DFT results

compound  system  theory  remark  result
H-precovered 4H-SiC(0001) surface with bilayer steps, bare only where the reaction needs open sites  reaction N2(g) → N2* (addition to dangling bonds; one N atom bonds to each site) at two neighbouring atoms of a step's edge (bare C and bare C), in-plane supercell area 2.62 nm²  transition-state theory on r²SCAN+rVV10  this method missed its lab check on barriers; a spin crossing wasn't calculated; its electronic state is in doubt  log10 of the rate in s⁻¹ per unoccupied site for gas-phase reactant at 1 Torr crossing the barrier at 1100 °C -0.2; log10 of the rate in s⁻¹ per unoccupied site for gas-phase reactant at 1 Torr crossing the barrier at 1350 °C 0.5; log10 of the rate in s⁻¹ per unoccupied site for gas-phase reactant at 1 Torr crossing the barrier at 1600 °C 0.9
beta-Si3N4 (0001) surface, 6.0 NH2/nm² + 6.0 NH/nm²  reaction N-BCl2* + NH3 → N-BCl(NH2)* + HCl (co-reactant's ligand exchange; following N-H* + BCl3 → N-BCl2* + HCl; the grafted B is bonded to one NH of the surface), in-plane supercell area 1.50 nm²  transition-state theory on RPBE//r²SCAN+rVV10  r2SCAN+rVV10 missed its lab check on barriers; the products lie above the transition state  log10 of the rate in s⁻¹ per unoccupied site for gas-phase reactant at 1 Torr crossing the barrier at 200 °C -0.4; log10 of the rate in s⁻¹ per unoccupied site for gas-phase reactant at 1 Torr crossing the barrier at 300 °C -0.1; log10 of the rate in s⁻¹ per unoccupied site for gas-phase reactant at 1 Torr crossing the barrier at 400 °C 0.1; base-10 logarithm of the rate constant (s⁻¹) at 100 °C, with the adsorbed state as the initial state 8.8
clean Si0.75Ge0.25(001)-(2×1) surface, pseudomorphically strained to Si (−1.0% strain)  reaction PH3(g) → PH2* + H* (dissociative adsorption; PH2 goes to the Si atom and H to the Ge atom) at the two atoms of one dimer (bare Si and bare Ge), in-plane supercell area 2.36 nm²  transition-state theory on RPBE//r²SCAN+rVV10  r2SCAN+rVV10 missed its lab check on barriers; one random arrangement of the alloy  log10 of the rate in s⁻¹ per unoccupied site for gas-phase reactant at 1 Torr crossing the barrier at 400 °C 0.4; log10 of the rate in s⁻¹ per unoccupied site for gas-phase reactant at 1 Torr crossing the barrier at 600 °C 0.9; log10 of the rate in s⁻¹ per unoccupied site for gas-phase reactant at 1 Torr crossing the barrier at 800 °C 1.2; log10 of the rate in s⁻¹ per unoccupied site for gas-phase reactant at 1 Torr crossing the barrier at 1000 °C 1.5; base-10 logarithm of the rate constant (s⁻¹) at 400 °C, with the adsorbed state as the initial state 6.6; base-10 logarithm of the rate constant (s⁻¹) at 600 °C, with the adsorbed state as the initial state 8.0
amorphous SiO2 surface with an OH density of 4.1 nm⁻²  etch step (*O)3SiF + HF(g) → (*O)2SiF2 + *OH (HF breaking the Si-O back bond, with a neighbouring group of the surface as the proton's relay), initial bond lengths at one Si site: Si–F 1.58 Å, Si–O 1.60, 1.61, 1.63 Å, cell area 1.45 nm²  transition-state theory on HSE06-D3(BJ)//r²SCAN+rVV10  r2SCAN+rVV10 missed its lab check on barriers; one patch of a glass that a learned potential made; one site of one small amorphous model; the reference surface relaxed to a lower form; the surface is metastable, as it has a lower form  base-10 logarithm of the forward rate per unoccupied site in s⁻¹, from the gas at 1 Torr, 25 °C -4.9; base-10 logarithm of the forward rate per unoccupied site in s⁻¹, from the gas at 1 Torr, 250 °C -2.0; base-10 logarithm of the forward rate per unoccupied site in s⁻¹, from the gas at 1 Torr, 600 °C -0.4; base-10 logarithm of the forward rate constant in s⁻¹ at 25 °C, with the adsorbed state as the initial state -2.9; base-10 logarithm of the forward rate constant in s⁻¹ at 250 °C, with the adsorbed state as the initial state 3.5; base-10 logarithm of the forward rate constant in s⁻¹ at 600 °C, with the adsorbed state as the initial state 6.9
otherwise H-terminated Si(001)-(2×1)  reaction GeH4(g) → GeH3* + H* (dissociative adsorption) at the two atoms of one dimer (bare Ge and bare Ge), in-plane supercell area 2.36 nm²  transition-state theory on RPBE//r²SCAN+rVV10  r2SCAN+rVV10 missed its lab check on barriers  log10 of the rate in s⁻¹ per unoccupied site for gas-phase reactant at 1 Torr crossing the barrier at 400 °C -2.4; log10 of the rate in s⁻¹ per unoccupied site for gas-phase reactant at 1 Torr crossing the barrier at 600 °C -1.1; log10 of the rate in s⁻¹ per unoccupied site for gas-phase reactant at 1 Torr crossing the barrier at 800 °C -0.2; log10 of the rate in s⁻¹ per unoccupied site for gas-phase reactant at 1 Torr crossing the barrier at 1000 °C 0.4
Si(100)-(2×1) passivated with one F per dimer atom (two per dimer)  etch step (*Si)2GeF2 + HF(g) → (*Si)GeF3 + *SiH (HF breaking the Ge-Si back bond; once the site has reacted with 1 F2; Ge in place of the reacting Si atom), 1.18 nm² slab cell  transition-state theory on ωB97M-V//r²SCAN+rVV10  r2SCAN+rVV10 missed its lab check on barriers  base-10 logarithm of the forward rate per unoccupied site in s⁻¹, from the gas at 1 Torr, 25 °C -24.5; base-10 logarithm of the forward rate per unoccupied site in s⁻¹, from the gas at 1 Torr, 250 °C -12.8; base-10 logarithm of the forward rate per unoccupied site in s⁻¹, from the gas at 1 Torr, 600 °C -6.4; base-10 logarithm of the forward rate constant in s⁻¹ at 25 °C, with the adsorbed state as the initial state -20.7; base-10 logarithm of the forward rate constant in s⁻¹ at 250 °C, with the adsorbed state as the initial state -6.6; base-10 logarithm of the forward rate constant in s⁻¹ at 600 °C, with the adsorbed state as the initial state 1.0
(111) face of germanium capped with hydrogen atoms  reaction SiH2Cl2(g) + H* → SiH2Cl* + HCl(g) (exchange with a surface group; the two bonds swap partners) at a surface Ge atom, in-plane supercell area 1.25 nm²  transition-state theory on ωB97M-V//r²SCAN+rVV10 with a CCSD(T) cluster correction  not checked against measurements  log10 of the rate in s⁻¹ per unoccupied site for gas-phase reactant at 1 Torr crossing the barrier at 300 °C -15.3; log10 of the rate in s⁻¹ per unoccupied site for gas-phase reactant at 1 Torr crossing the barrier at 400 °C -12.6; log10 of the rate in s⁻¹ per unoccupied site for gas-phase reactant at 1 Torr crossing the barrier at 500 °C -10.7; base-10 logarithm of the rate constant (s⁻¹) at 300 °C, with the adsorbed state as the initial state -6.5; base-10 logarithm of the rate constant (s⁻¹) at 400 °C, with the adsorbed state as the initial state -3.7; base-10 logarithm of the rate constant (s⁻¹) at 500 °C, with the adsorbed state as the initial state -1.6
InP(100)-(2×2), ending in P dimers with one H each  etch step *PH + HF(g) → F (on 2 In) + *PH-H (HF splitting its H-F bond), 1.39 nm² slab cell  transition-state theory on HSE06-D3(BJ)//r²SCAN+rVV10  not checked against measurements  base-10 logarithm of the forward rate per unoccupied site in s⁻¹, from the gas at 1 Torr, 25 °C -3.4; base-10 logarithm of the forward rate per unoccupied site in s⁻¹, from the gas at 1 Torr, 250 °C -0.7; base-10 logarithm of the forward rate per unoccupied site in s⁻¹, from the gas at 1 Torr, 600 °C 0.7; base-10 logarithm of the forward rate constant in s⁻¹ at 25 °C, with the adsorbed state as the initial state 0.2; base-10 logarithm of the forward rate constant in s⁻¹ at 250 °C, with the adsorbed state as the initial state 5.1; base-10 logarithm of the forward rate constant in s⁻¹ at 600 °C, with the adsorbed state as the initial state 7.7